Simulation summary

r²SCAN gives SrTiSiO5 (C2/c) an electronic permittivity of 4.13, a lowest optical vibration at Γ of 71 cm⁻¹, a highest vibration at Γ, with the longitudinal shift of 983 cm⁻¹ and a mean frequency of the polar vibrations of 78 cm⁻¹.
r²SCAN predicts that K3Ba3AsP2 (P-62m) has an electronic permittivity of 7.08, a lowest optical vibration at Γ of 46 cm⁻¹, a highest vibration at Γ, with the longitudinal shift of 223 cm⁻¹ and a mean frequency of the polar vibrations of 51 cm⁻¹.